DFT results

monoclinic tin silicide (SnSi7) (Pm, monoclinic), +1% biaxial strain in (001), no Poisson relaxation | PBEsol | strain-induced change in total energy: 2.488 meV per atom | avg. in-plane stress (+ = tension): 1.933 GPa
SnGeSi4O12 (C2), +2% biaxial strain in the (001) plane | rigid-ion Morse (force field) | strain-induced change in total energy: 2.677 meV per atom | avg. in-plane stress (+ = tension): 1.463 GPa
orthorhombic TiZrSrBaO6 (Pmmm, orthorhombic), under uniaxial strain of -2.4% in the [010] direction, other dimensions fixed | CHGNet 0.3.0 (machine-learned potential) | strain-induced change in total energy: 6.827 meV per atom | applied uniaxial stress (σ > 0 for tension): -6.771 GPa
stishovite (SiO2), +1.2% shear deformation between [001] and [100] | PBE | strain-induced change in total energy: 0.835 meV per atom | shearing stress: 2.747 GPa
monoclinic WTaCSi (C2/m, monoclinic), biaxially strained by +2.4% in the (001) plane | MACE-MPA-0 (machine-learned potential) | strain-induced change in total energy: 18.70 meV per atom | avg. in-plane stress (+ = tension): 9.266 GPa
tetragonal barium zirconium tin oxide (Ba2ZrSnO6) (P4/mmm, tetragonal), +3% uniaxial deformation along [001] | rigid-ion Morse (force field) | strain-induced change in total energy: 9.929 meV per atom | applied uniaxial stress (σ > 0 for tension): 7.020 GPa
cubic silver iodide (AgI) (Fm-3m, cubic), +1.6% biaxial strain in (001), no Poisson relaxation | PET-OMAD-S+D3(BJ) (machine-learned potential) | strain-induced change in total energy: 5.005 meV per atom | avg. in-plane stress (+ = tension): 1.853 GPa
rhombohedral GaInNAs (R3m, rhombohedral), biaxially strained by +1% in the (11-20) plane | PBEsol (remark: doubtful) | strain-induced change in total energy: 1.046 meV per atom
orthorhombic Mn-Fe-Pt-Ni compound MnFePtNi (Pmmm, orthorhombic), -3% uniaxial deformation along [001] | MACE-MPA-0 (machine-learned potential) | strain-induced change in total energy: 5.722 meV per atom | applied uniaxial stress (σ > 0 for tension): -4.893 GPa
orthorhombic iridium selenide (Ir2Se3) (Pbcn, orthorhombic), biaxially strained by -1.5% in the (001) plane | SevenNet-0 (machine-learned potential) | strain-induced change in total energy: 4.142 meV per atom | avg. in-plane stress (+ = tension): -2.391 GPa
monoclinic Mn-Fe-Ni compound MnFe2Ni3 (C2/m, monoclinic), -3% uniaxial deformation along [100] | MACE-MPA-0 (machine-learned potential) | strain-induced change in total energy: 6.494 meV per atom | applied uniaxial stress (σ > 0 for tension): -5.885 GPa
orthorhombic indium gallium telluride (InGaTe2) (I222, orthorhombic), +2% uniaxial deformation along [100] | PBE | strain-induced change in total energy: 1.725 meV per atom | applied uniaxial stress (σ > 0 for tension): 0.962 GPa
trigonal gallium aluminum nitride (GaAlN2) (P3m1, trigonal), under uniaxial strain of +1.5% in the [1-100] direction, other dimensions fixed | PBEsol | strain-induced change in total energy: 2.647 meV per atom | applied uniaxial stress (σ > 0 for tension): 5.329 GPa
monoclinic zirconium selenide (ZrSe3) (P21/m, monoclinic), +0.75% uniaxial deformation along [100] | GFN1-xTB (tight binding) | strain-induced change in total energy: 0.159 meV per atom | applied uniaxial stress (σ > 0 for tension): 0.973 GPa
rhombohedral manganese zirconium titanium oxide (Mn2ZrTiO6) (R3, rhombohedral), biaxially strained by +1.5% in the (0001) plane | LAK (remark: doubtful: it includes the strain energy of another functional's geometry) | strain-induced change in total energy: -16.05 meV per atom
hieratite (K2SiF6), -1.5% uniaxial deformation along [111] | r2SCAN | strain-induced change in total energy: 0.326 meV per atom | applied uniaxial stress (σ > 0 for tension): -0.490 GPa